DFT results

- gas-phase reaction AlBr3(SMe2) → AlBr3 + Me2S: PBE0-D3(BJ) Al-S bond length to the leaving ligand in the reactant 2.386 Å, total Mayer-Wiberg bond order to the leaving ligand 0.52, relaxed force constant of the breaking bond 97 N/m, Bader fragment charge of the leaving ligand before dissociation 0.04 e, electronic dissociation energy to unrelaxed fragments 165 kJ mol⁻¹